r²SCAN ΔSCF on r²SCAN+rVV10 geometries run on bare AlN(10-10), surface Al atom (bonded to 3 N, and to O of the adsorbate; 0.1 Å above the adsorbate-free surface's top heavy atom) beside reacted iPrOH (split into C3H7O (on Al) and H (on N)), coverage 1.08 per nm² (remark: its lab check passed, but had no case like this; other products may be lower) finished: Al 2p3/2 chemical shift referenced to the substrate's own Al 2p3/2 line = 0.35 eV, Al 2p3/2 initial-state shift vs. the substrate line = 0.03 eV, final-state relaxation term in BE(Al 2p3/2) − BE(substrate Al 2p3/2) = 0.32 eV